First-principles data

crystal, symmetry, case, functional, average distance from each atom to its closest neighbor [Å], slab thickness d between the centres of the outermost atoms [Å], shortest interatomic contact [Å]
CuBi, P63/mmc, "(11-20) surface plane, 4.4 Å thick film", DFT (PBE), 2.613, 2.157, 2.595
SnMg2O4, Pbam, "(100) surface plane, 7.8 Å thick film", DFT (PBE), 2.002, 7.356, 1.972
ZnTeO4, Pnma, "(100) surface plane, 14.6 Å thick film", DFT (PBE), 1.912, 13.41, 1.840
La3YO6, P3m1, "(11-20) surface, 5.8 Å film", DFT (PBEsol), 2.218, 4.296, 2.076